First-principles data

Compound & System & Theory & Remark & Isotropic hyperfine parameter a(⁶⁹Ga) [MHz] & ⁶⁹Ga anisotropic hyperfine parameter b (A∥ = a + 2b) [MHz] \\
\hline
alpha-gallium(III) nitride & Cu at the Ga position (Cu_Ga), charge 0, spin 1, about Cs symmetry, nucleus: Ga with 4 N at 1.94 to 1.96 Å, 3.19 Å from the atom with the most spin, mean of 2 alike & r2SCAN on HSE06 geometries & the isotropic part lacks core polarization; in a test radical the isotropic part was over 25% off the all-electron value & -25.2 & 0.71 \\